First-principles data

La5Ge3F (I4/mcm) was studied in DFT-r2SCAN, where its plasma frequency equals 1.67 eV, its root mean square (RMS) electron velocity on the Fermi surface equals 2.01 ×10⁵ m/s, its ρ<sub>0</sub> × λ equals 39.3 ×10⁻¹⁶ Ω m², its minimum plasma energy ħω_p equals 1.32 eV, its largest principal plasma frequency equals 1.82 eV and its product of resistivity and electron mean free path along the most favourable axis equals 33.5 ×10⁻¹⁶ Ω m².